According to TASK, the Ge interstitial near the interface between HfO2/SiO2 and Si0.75Ge0.25(001) strained to Si (7.0 Å into the Si0.75Ge0.25 from interface 4, the lower (001) face of Si0.75Ge0.25 against SiO2, bonded to 2 Ge + 4 Si at charge +2, bonded to 3 Si at charge -2) (remark: one site in one model; the same calculation in HSE06 missed its lab check) has a thermodynamic charge transition level ε(+2/0) referenced to the Si0.75Ge0.25 valence band maximum of 0.13 eV and a thermodynamic charge transition level ε(0/-1) referenced to the Si0.75Ge0.25 valence band maximum of 0.84 eV. At the TASK level, a regular Si-Si bond with added H near the interface of SiO2 on Si0.75Ge0.25(001) strained to Si (1.6 Å into the Si0.75Ge0.25 from interface 1) (remark: one site in one model; its depth differs with its charge; the same calculation in HSE06 missed its lab check) shows a thermodynamic charge transition level ε(+1/-1) referenced to the Si0.75Ge0.25 valence band maximum of 0.44 eV. According to r2SCAN, Cu on Si's site near the interface of pseudomorphic Si0.75Ge0.25 on Si(001) (2.0 Å inside the Si0.75Ge0.25 layer from interface no. 1, 4-fold Si coordination) (remark: one site in one model) has a thermodynamic charge transition level ε(0/-1) referenced to the Si0.75Ge0.25 valence band maximum of 0.08 eV and a thermodynamic charge transition level ε(-1/-2) referenced to the Si0.75Ge0.25 valence band maximum of 0.52 eV.